Formula, Case, Functional, Remark, ¹⁷O QCC (C_Q) [MHz]
amorphous InGaZnO4, "O atom (bonded to 2 In and 1 Ga; 3.56 Å from the defect) at interstitial H (charge -1; as H on metal; nearest metals Ga at 1.6 Å, Ga at 2.1 Å, Zn at 3.3 Å, In at 3.3 Å and Ga at 3.3 Å)", HSE06 on r2SCAN geometries, such values missed their lab check; a learned potential made the glass; usually not the lowest form at this charge, 4.65